Relaxed structures from a DFT study of ScCp3 adsorbed on bare Cu(111)

They can include metastable forms and reference structures, such as a clean host or a free molecule. Learned potentials proposed many of the starting structures, and made any amorphous part.

A slab (C15Cu64H15Sc), relaxed in r2SCAN+rVV10 with the first 32 atoms held:
95
Lattice="10.07 0 0 -5.035 8.7209 0 0 0 27" pbc="T T F"
Cu 0 1.454 5
Cu 2.518 1.454 5
Cu 5.035 1.454 5
Cu 7.553 1.454 5
Cu -1.259 3.634 5
Cu 1.259 3.634 5
Cu 3.776 3.634 5
Cu 6.294 3.634 5
Cu -2.518 5.814 5
Cu 0 5.814 5
Cu 2.518 5.814 5
Cu 5.035 5.814 5
Cu -3.776 7.994 5
Cu -1.259 7.994 5
Cu 1.259 7.994 5
Cu 3.776 7.994 5
Cu 1.259 0.727 7.056
Cu 3.776 0.727 7.056
Cu 6.294 0.727 7.056
Cu 8.811 0.727 7.056
Cu 0 2.907 7.056
Cu 2.518 2.907 7.056
Cu 5.035 2.907 7.056
Cu 7.553 2.907 7.056
Cu -1.259 5.087 7.056
Cu 1.259 5.087 7.056
Cu 3.776 5.087 7.056
Cu 6.294 5.087 7.056
Cu -2.518 7.267 7.056
Cu 0 7.267 7.056
Cu 2.518 7.267 7.056
Cu 5.035 7.267 7.056
Cu 2.48 0.016 9.084
Cu 4.997 0.021 9.098
Cu 7.517 0.022 9.095
Cu 10.03 0.024 9.098
Cu 1.213 2.207 9.11
Cu 3.744 2.204 9.084
Cu 6.259 2.203 9.093
Cu 8.778 2.216 9.13
Cu -0.047 4.371 9.13
Cu 2.476 4.382 9.099
Cu 4.999 4.388 9.082
Cu 7.525 4.377 9.116
Cu -1.296 6.559 9.092
Cu 1.221 6.559 9.095
Cu 3.742 6.561 9.085
Cu 6.252 6.559 9.082
Cu -0.043 1.446 11.14
Cu 2.495 1.465 11.084
Cu 4.986 1.481 11.135
Cu 7.482 1.466 11.113
Cu 1.244 3.673 11.145
Cu 3.744 3.663 11.116
Cu 6.215 3.662 11.114
Cu 4.986 5.843 11.131
Cu -2.583 5.869 11.113
Cu -0.047 5.868 11.112
Cu 2.483 5.855 11.115
Cu -3.818 8.009 11.119
Cu -1.307 8.023 11.136
Cu 1.209 8.023 11.138
Cu 3.724 8.006 11.118
Cu -1.346 3.682 11.226
H 0.729 0.999 13.549
H 2.031 3.403 13.492
C -1.307 3.65 13.514
C -0.028 4.262 13.54
H 3.216 1.188 13.628
C -1.113 2.248 13.598
C 0.962 3.25 13.618
H -2.252 4.161 13.638
H 0.161 5.328 13.583
H 8.171 1.506 13.67
C 0.275 1.98 13.655
C 3.189 1.248 14.711
H 4.222 3.173 15.11
H -2.903 8.098 15.275
C 3.722 2.294 15.495
C 2.621 0.293 15.581
Sc 1.275 2.351 15.889
H -0.587 4.891 16.085
H 8.214 2.538 16.203
C -0.317 4.058 16.713
C -0.987 2.817 16.776
C 2.809 0.742 16.909
C 3.492 1.983 16.855
C 0.767 4.017 17.626
C -0.317 2.008 17.729
H 3.788 2.582 17.704
H 2.494 0.229 17.805
H 1.471 4.815 17.81
H 9.483 0.999 18.007
C 0.751 2.759 18.266
H 1.454 2.417 19.009
